MgCuZn₂ intermetallic (No. 139)
functional: PET-MAD-S 1.6 (machine-learned potential)
softest optical mode frequency at q = 0 (negative if unstable): 114.0 cm⁻¹

ScInN2 (R3m), -0.5% biaxial strain in the (0001) plane
functional: PET-MAD-S 1.6+D3(BJ) (machine-learned potential)
softest optical mode frequency at q = 0 (negative if unstable): 103.7 cm⁻¹
direction-averaged lattice contribution to the thermal conductivity at room temperature: 64.63 W/m·K
κ_L (⊥ c, 300 K): 75.09 W/m·K
κ_ph ∥ c at room temperature: 43.71 W/m·K
average κ_L at room temperature (isotopically pure): 64.95 W/m·K

K₂CuAuO₄ (potassium copper gold oxide) (No. 38)
functional: GGA-PBEsol
softest optical mode frequency at q = 0 (negative if unstable): 85.00 cm⁻¹

Sb₂S₃ (antimony trisulfide) (No. 14), under biaxial strain of -1.6% in the (010) plane
functional: rVV10
softest optical mode frequency at q = 0 (negative if unstable): 24.62 cm⁻¹

AuInSe4 (C2/m)
functional: HSE06
remark: doubtful: it relaxed to a cell whose proportions differ from the given one's by over 8%
softest optical mode frequency at q = 0 (negative if unstable): 42.42 cm⁻¹

Pb₃Sn₂S₃Se₂ (No. 160), external pressure of 0.5 GPa
functional: SevenNet-0 (machine-learned potential)
softest optical mode frequency at q = 0 (negative if unstable): -35.56 cm⁻¹

Ra₂LaMoO₆ (radium lanthanum molybdenum oxide) (No. 225)
functional: r²SCAN
softest optical mode frequency at q = 0 (negative if unstable): 35.32 cm⁻¹

AlInSbBi (Pmm2), -2.4% biaxial strain in the (010) plane
functional: vdW-DF2
softest optical mode frequency at q = 0 (negative if unstable): 36.15 cm⁻¹

Ni₂Ge (dinickel germanide) (No. 194), under biaxial strain of +2% in the (0001) plane
functional: GGA-PBEsol
softest optical mode frequency at q = 0 (negative if unstable): 75.63 cm⁻¹

MgCdSSe (No. 156), external pressure of 2 GPa
functional: GGA-PBEsol
softest optical mode frequency at q = 0 (negative if unstable): 49.93 cm⁻¹
direction-averaged lattice contribution to the thermal conductivity at room temperature: 6.408 W/m·K
κ_L (⊥ c, 300 K): 7.152 W/m·K
κ_ph ∥ c at room temperature: 4.918 W/m·K
average κ_L at room temperature (isotopically pure): 6.555 W/m·K

NaIn₃P₂Te₂ (No. 115), fixed NaIn₃P₂Se₂ cell
functional: r²SCAN
softest optical mode frequency at q = 0 (negative if unstable): -26.73 cm⁻¹

ZrTiO₄Br₄ (No. 5)
functional: r²SCAN+D3(BJ)
softest optical mode frequency at q = 0 (negative if unstable): 69.46 cm⁻¹